Crystal	Space group	Method	Isotropic Poisson ratio (VRH)	Longitudinal sound velocity vl (polycrystalline) [km/s]	Transverse sound velocity vt of the polycrystalline aggregate [km/s]	θD^el [K]	measured
LiTiRhSn	F-43m, #216	GGA-PBEsol	0.294	5.510	2.975	400.6	-
zinc blende CdTe	-	GGA-PBEsol	0.348	3.219	1.552	160.0	Poisson's ratio 0.4, longitudinal speed of sound 3.08 km/s, transverse speed of sound 1.7 km/s (zincblende, 300 K), Debye temperature 158 K
Co4MnFe3	Im-3m, #229	HSE	0.193	6.334	3.908	563.2	-
HfZr3CN3	Pm-3m, #221	GGA-PBEsol	0.234	7.507	4.423	639.1	-